Simulation summary

1. F8InPd2 (C2/m): rMS-RPBEl (remark: doubtful: it includes the strain energy of another functional's geometry) formation energy per atom -1.47 eV atom⁻¹
2. InTiZr (I4mm): r2SCAN meta-GGA theoretical density 6.804 g cm⁻³, avg. NN distance rNN 2.935 Å, lattice constant a 3.417 Å, c 10.61 Å, avg. NN distance at the Ti site (12 neighbors) 3.101 Å
3. N2SiZn (R3m): DFT (PBEsol) ΘD (elastic) 666.2 K
4. Ir2S4Zn (Fd-3m): DFT (PBEsol) (remark: without LO-TO splitting) highest optical phonon frequency at Γ 402 1/cm
5. GeNbNi (I4/mmm): r2SCAN meta-GGA V/N 14.3 Å^3/atom
6. TiW5 (P-3m1): LAK formation energy per atom -0.03 eV atom⁻¹
7. ordered In0.4Al0.6As0.6P0.4 (R3m): r2SCAN meta-GGA ε(0) 11.2
8. AlGaLiZn2 (I-4m2): HSE06 hybrid DFT formation energy per atom -0.02 eV atom⁻¹